First-principles data

Task: estimate the r²SCAN result for CaMn3P2 [C2/m].
Answer: electronic density of states at the Fermi level N(E_F) 0.28 per eV per atom